{"compound": "a-As₁₈Ge₁₅Se₆₇", "method": "r2SCAN meta-GGA", "remark": "a learned potential made the glass", "static dielectric constant": 8.762}
{"compound": "amorphous 53.8In₂O₃–46.2SnO₂ (mol%)", "method": "r2SCAN meta-GGA", "remark": "a learned potential made the glass", "static dielectric constant": 15.250}
{"compound": "amorphous 79.8SnO₂–13.8WO₃–6.4In₂O₃ (mol%)", "method": "r2SCAN meta-GGA", "remark": "a learned potential made the glass", "static dielectric constant": 14.708}
{"compound": "amorphous 34.5B₂O₃–33.6Al₂O₃–31.9SiO₂ (mol%)", "method": "r2SCAN meta-GGA", "remark": "a learned potential made the glass", "static dielectric constant": 5.360}
{"compound": "a-Si₃₂Te₆₈", "method": "r2SCAN meta-GGA", "remark": "a learned potential made the glass", "static dielectric constant": 10.871}
{"compound": "amorphous 34.2B₂O₃–34.9MgO–17.4SiO₂–13.4CaO (mol%)", "method": "r2SCAN meta-GGA", "remark": "a learned potential made the glass", "static dielectric constant": 6.397}
{"compound": "a-Si₀.₆₅Al₀.₂₃Ca₀.₁₂O₀.₉₅₇N₀.₅₃₈", "method": "r2SCAN meta-GGA", "remark": "a learned potential made the glass", "static dielectric constant": 7.458}
{"compound": "a-Sb₃₃Se₃₆Te₃₁", "method": "r²SCAN+rVV10", "remark": "a learned potential made the glass", "static dielectric constant": 39.8}
{"compound": "amorphous Sb27Ge8Se57Te8", "method": "r2SCAN meta-GGA", "remark": "a learned potential made the glass", "static dielectric constant": 20.157}
{"compound": "amorphous 42ZrO₂–58TeO₂ (mol%)", "method": "r2SCAN meta-GGA", "remark": "a learned potential made the glass", "static dielectric constant": 18.392}
{"compound": "amorphous 38SiO₂–28BaO–22PbO–12TeO₂ (mol%)", "method": "r2SCAN meta-GGA", "remark": "a learned potential made the glass", "static dielectric constant": 11.929}
{"compound": "amorphous 52.6HfO₂–14.3Al₂O₃–19.4ZrO₂–13.7SiO₂ (mol%)", "method": "r2SCAN meta-GGA", "remark": "a learned potential made the glass", "static dielectric constant": 15.861}
{"compound": "amorphous 48.7Al₂O₃–25.2B₂O₃–26.1CaO (mol%)", "method": "r2SCAN meta-GGA", "remark": "a learned potential made the glass", "static dielectric constant": 7.810}
{"compound": "a-Si₀.₆₄Al₀.₂₁B₀.₁₅O₀.₇₈₁N₀.₆₉₃", "method": "r2SCAN meta-GGA", "remark": "a learned potential made the glass", "static dielectric constant": 6.096}
{"compound": "amorphous Hf71Ti29 oxide", "method": "r2SCAN meta-GGA", "remark": "a learned potential made the glass", "static dielectric constant": 21.422}
{"compound": "amorphous 43.9Al₂O₃–43.2ZrO₂–12.9SiO₂ (mol%)", "method": "r2SCAN meta-GGA", "remark": "a learned potential made the glass", "static dielectric constant": 11.732}